DFT results

[DFT (PBE)] VP2O7 (space group Ama2): maximum local moment m_max = 0.83 Bohr magnetons, magnetisation μ_0M = 0.11 T, ferromagnetic stabilization energy relative to the lowest competing magnetic order = 0.0 meV per magnetic atom
[r²SCAN+U] CaMnTc2O6 (space group #11): maximum local moment m_max = 4.15 Bohr magnetons, magnetisation μ_0M = 0.00 T, ferromagnetic stabilization energy relative to the lowest competing magnetic order = -171 meV per magnetic atom